Compound & Symmetry & System & Functional & Remark & Result \\
\hline
wurtzite GaN co-doped with Sr (12.5% of cation sites) and Ti (12.5% of cation sites) & - & stress-free, Ga36Sr6Ti6N48 SQS supercell, one configuration & PBEsol & not checked against measurements & thickness-extensional coupling factor squared, k_t² 2.3 % \\
Al3Sc & Pm-3m & isolated 0.61 nm thick (100) slab, 3 atomic planes, Al termination on each side, ordered F adsorption on the top surface at 6 atoms nm⁻², [011] transport at 300 K & RPBE on rescaled r2SCAN geometries & not checked against measurements & ballistic conductance per unit width 5.00 G₀/nm; Sharvin conductance per unit cross section GSh/A 0.625 ×10¹⁵ S/m²; ballistic conductance per area normalized to the bulk value 1.11; conductivity normalised by its bulk value at the same constant τ 0.916; G_bal/G_bal,clean along the same crystal direction 0.874 \\
gas-phase ion-pair formation e⁻ + Rh(OMe)2 → Rh(OMe)⁺ (rearranged) + OCH3⁻ + e⁻ & - & - & PBE0-D3(BJ)//ωB97X-D3(BJ) & not checked against measurements & thermodynamic threshold energy at 0 K 8.75 eV \\
adsorbate-free W (110) facet & - & O atom (bonded to H and C, and to W of the surface; donating an H bond to O) of intact adsorbed acetylacetone (enol), adsorbed at a surface density of 0.88 × 10¹⁴ per cm² & r2SCAN ΔSCF on r2SCAN+rVV10 geometries & not checked against measurements & core-level O 1s binding-energy shift (relative to O bonded to H and C in gaseous Hacac, after adding the adsorbate-free surface's work function) -0.96 eV; initial-state part of the O 1s shift (relative to O bonded to H and C in gaseous Hacac, after adding the adsorbate-free surface's work function) 1.85 eV; final-state (screening) part of the O 1s shift (relative to O bonded to H and C in gaseous Hacac, after adding the adsorbate-free surface's work function) -2.81 eV \\